| Formula | Space group | System | Functional | Remark | Principal ¹⁷⁷Hf hyperfine value (smallest in size) [MHz] | Principal ¹⁷⁷Hf hyperfine value (middle in size) [MHz] | Principal ¹⁷⁷Hf hyperfine value (largest in size) [MHz] |
|---|---|---|---|---|---|---|---|
| monoclinic HfO2 | P21/c | Lu on Hf's site, charge +1, spin 1, about C1 symmetry, nucleus: Hf with 7 O at 2.05 to 2.19 Å, 3.84 Å from the atom with the most spin | HSE06 | a lower, rearranged state exists; the isotropic part lacks core polarization | -9.47 | -10.2 | -10.9 |
| HfZrO4 | Pc | Al on Zr's site next to La on Hf's site, polar orthorhombic phase, Hf and Zr in alternate (001) planes, charge -1, spin 1/2, about C1 symmetry, nucleus: Hf with 7 O at 2.05 to 2.20 Å, 3.27 Å from the atom with the most spin | HSE06 | this charge is never the stable one; the isotropic part lacks core polarization | -9.05 | -9.23 | -10.2 |